Relaxed structures from a DFT study of these cases:
- bis(acetylacetonato)dicarbonylruthenium adsorbed on a full inhibitor layer of aniline (bound by aniline → C6H6N* + ½ H2; 5.4 per nm²) on bare Cu(111)
- the reaction [C6H6N]* + Ru(acac)2(CO)2 → acac* + [C6H6N]Ru(acac)(CO)2 (Ru(acac)2(CO)2 = bis(acetylacetonato)dicarbonylruthenium) at a full inhibitor layer of aniline (bound by aniline → C6H6N* + ½ H2; 5.4 per nm²) on bare Cu(111)
- bis(acetylacetonato)dicarbonylruthenium adsorbed on a full inhibitor layer of aniline (bound by aniline → C6H6N* + ½ H2; 5.4 per nm²), less one molecule per cell, on bare Cu(111)
- the reaction Ru(acac)2(CO)2 → Ru(acac)(CO)2* + acac* (Ru(acac)2(CO)2 = bis(acetylacetonato)dicarbonylruthenium) at a full inhibitor layer of aniline (bound by aniline → C6H6N* + ½ H2; 5.4 per nm²), less one molecule per cell, on bare Cu(111)
- the reaction [C6H6N]* + Ru(acac)2(CO)2 → acac* + [C6H6N]Ru(acac)(CO)2 (Ru(acac)2(CO)2 = bis(acetylacetonato)dicarbonylruthenium) at a full inhibitor layer of aniline (bound by aniline → C6H6N* + ½ H2; 5.4 per nm²), less one molecule per cell, on bare Cu(111)

They can include metastable forms and reference structures, such as a clean host or a free molecule. Learned potentials proposed many of the starting structures, and made any amorphous part.

A slab (C54Cu108H56N7O6Ru, net moment 0.9 μB), relaxed in r2SCAN+rVV10 with the first 54 atoms held:
232
Lattice="13.0813 0 0 -6.5407 11.3288 0 0 0 32.5" pbc="T T F"
Cu 2.907 0 6
Cu 7.267 0 6
Cu 11.628 0 6
Cu 0.727 1.259 6
Cu 5.087 1.259 6
Cu 9.448 1.259 6
Cu -1.454 2.518 6
Cu 2.907 2.518 6
Cu 7.267 2.518 6
Cu 0.727 3.776 6
Cu 5.087 3.776 6
Cu 9.448 3.776 6
Cu -1.454 5.035 6
Cu 2.907 5.035 6
Cu 7.267 5.035 6
Cu -3.634 6.294 6
Cu 0.727 6.294 6
Cu 5.087 6.294 6
Cu -1.454 7.553 6
Cu 2.907 7.553 6
Cu 7.267 7.553 6
Cu -3.634 8.811 6
Cu 0.727 8.811 6
Cu 5.087 8.811 6
Cu -5.814 10.07 6
Cu -1.453 10.07 6
Cu 2.907 10.07 6
Cu 1.454 0 8.056
Cu 5.814 0 8.056
Cu 10.174 0 8.056
Cu -0.727 1.259 8.056
Cu 3.634 1.259 8.056
Cu 7.994 1.259 8.056
Cu 1.454 2.518 8.056
Cu 5.814 2.518 8.056
Cu 10.174 2.518 8.056
Cu -0.727 3.776 8.056
Cu 3.634 3.776 8.056
Cu 7.994 3.776 8.056
Cu -2.907 5.035 8.056
Cu 1.454 5.035 8.056
Cu 5.814 5.035 8.056
Cu -0.727 6.294 8.056
Cu 3.634 6.294 8.056
Cu 7.994 6.294 8.056
Cu -2.907 7.553 8.056
Cu 1.454 7.553 8.056
Cu 5.814 7.553 8.056
Cu -5.087 8.811 8.056
Cu -0.727 8.811 8.056
Cu 3.634 8.811 8.056
Cu -2.907 10.07 8.056
Cu 1.454 10.07 8.056
Cu 5.814 10.07 8.056
Cu 6.541 1.212 10.1
Cu 10.912 1.242 10.11
Cu 2.14 1.284 10.119
Cu -0.035 2.49 10.111
Cu 4.336 2.494 10.1
Cu 8.72 2.517 10.063
Cu 6.477 3.749 10.099
Cu 10.918 3.73 10.103
Cu 2.171 3.762 10.113
Cu 0.008 5.042 10.084
Cu 4.312 4.996 10.127
Cu 8.732 5.034 10.092
Cu -2.21 6.286 10.1
Cu 2.19 6.309 10.12
Cu 6.55 6.277 10.09
Cu 4.357 7.541 10.08
Cu 0.031 7.555 10.15
Cu -2.183 8.798 10.084
Cu 2.176 8.798 10.104
Cu -4.367 10.032 10.071
Cu 4.407 10.062 10.12
Cu -2.179 11.301 10.068
Cu 2.156 11.325 10.065
Cu 6.544 11.308 10.097
Cu -4.358 7.549 10.16
Cu 6.53 8.74 10.164
Cu -0.014 10.046 10.159
Cu 2.868 0.027 11.996
Cu 9.433 1.283 12.048
Cu 0.665 3.716 12.048
Cu 7.241 4.936 12.046
Cu -1.472 5.024 12.036
Cu 5.098 6.211 12.044
Cu 2.941 10.153 12.002
Cu 5.097 1.206 12.067
Cu 7.272 2.478 12.064
Cu 9.466 3.742 12.07
Cu -1.425 7.524 12.072
Cu 7.298 9.982 12.073
Cu 11.629 0.013 12.185
Cu 0.737 1.226 12.201
Cu 2.882 2.465 12.236
Cu 2.798 5.061 12.164
Cu -3.6 6.266 12.245
Cu 0.711 6.329 12.215
Cu 2.975 7.592 12.154
Cu 5.132 8.742 12.23
Cu -3.6 8.812 12.179
Cu -1.506 10.053 12.172
Cu 7.255 0.015 12.253
Cu 5.066 3.716 12.255
Cu 7.294 7.407 12.296
Cu 0.794 8.849 12.266
N 12.552 0.891 13.695
N 3.903 3.225 13.797
H 8.063 4.169 13.831
N 1.675 5.768 13.843
N 3.948 8.257 13.801
N -2.71 9.686 13.784
H -0.724 4.521 13.901
N 8.478 6.846 13.903
H 6.414 9.578 13.94
N 0.738 10.216 13.874
H -0.907 1.799 13.956
H -3.213 10.547 14.003
H 9.455 0.494 14.134
H 3.273 3.971 14.095
H 5.257 5.856 14.078
H 3.485 9.114 14.105
H 2.35 6.44 14.2
H -0.184 9.92 14.191
H -1.36 7.369 14.284
H -4.326 7.756 14.264
H 6.288 2.15 14.423
C 8.322 4.573 14.819
C 6.64 10.153 14.846
C -0.098 0.208 14.851
C -0.212 4.571 14.871
C 4.245 2.521 14.975
C 1.036 5.204 14.955
C 8.506 5.95 14.981
C 4.987 6.364 15.01
C 4.325 7.596 14.985
C -2.353 9.146 15.03
C 1.463 10.507 15.044
C 9.108 0.04 15.066
C 5.532 2.027 15.197
C -1.651 7.943 15.169
H 8.34 2.62 15.68
H 2.286 2.744 15.824
H -1.866 3.68 15.897
C 8.457 3.68 15.87
C 3.296 2.394 15.999
C -0.87 4.1 15.997
H 7.026 8.374 15.961
C 6.958 9.455 16
C 0.102 0.876 16.064
H -0.018 1.95 16.101
H -3.261 10.773 16.103
H 10.569 1.069 16.248
H 5.838 4.797 16.194
C 1.624 5.3 16.228
C 5.325 5.751 16.211
C 4.027 8.198 16.216
H 3.55 9.167 16.223
C -2.717 9.839 16.195
C 9.728 0.386 16.262
H 2.596 5.769 16.329
C 8.78 6.399 16.284
H 0.183 9.31 16.283
C 1.03 9.981 16.273
C 5.875 1.48 16.427
C -1.325 7.459 16.426
H -0.785 6.53 16.512
H -4.145 7.457 16.459
H 6.888 1.143 16.599
C 8.753 4.137 17.149
C 0.416 0.181 17.224
C 3.646 1.856 17.228
C 7.108 10.128 17.206
C -0.274 4.198 17.251
C 0.984 4.787 17.347
C 8.897 5.509 17.341
C 5.011 6.361 17.423
C 4.364 7.592 17.412
C -2.391 9.348 17.449
C 4.941 1.401 17.453
C 1.642 10.333 17.464
C 2.724 11.21 17.472
C -1.692 8.153 17.575
H 2.895 1.786 18.008
H 8.863 3.443 17.975
H -0.783 3.822 18.128
H 7.324 9.581 18.116
H 0.519 0.731 18.152
H 1.479 4.858 18.308
H 9.132 5.897 18.326
H 4.125 8.097 18.342
H -2.688 9.909 18.328
H 9.736 0.168 18.405
H 5.225 0.984 18.412
H 5.273 5.884 18.359
H 1.272 9.926 18.399
H 6.386 3.35 18.602
H -1.438 7.759 18.552
H 1.042 7.238 19.102
O 11.736 1.989 19.564
C 6.308 3.716 19.627
H 6.86 4.658 19.666
H 5.259 3.893 19.86
C 1.181 7.141 20.184
C 10.875 1.757 20.302
O 8.186 2.518 20.357
H 1.292 6.087 20.43
H 6.656 7.224 20.483
C 6.943 2.744 20.573
C 2.379 7.951 20.586
O 2.197 9.213 20.568
H 0.29 7.544 20.666
H 3.582 6.222 20.875
C 3.578 7.303 20.901
Cu 3.518 10.455 21.092
C 4.79 7.951 21.181
O 4.944 9.21 21.256
C 6.035 7.135 21.379
Ru 9.495 1.405 21.464
C 6.187 2.175 21.596
H 5.134 2.42 21.635
H 5.818 6.082 21.55
H 6.608 7.541 22.213
C 6.699 1.35 22.605
C 10.712 0.732 22.689
O 7.921 1.017 22.728
O 11.461 0.456 23.526
H 4.754 1.125 23.527
H -0.708 11.043 23.645
C 5.785 0.805 23.662
H 6.14 1.122 24.643
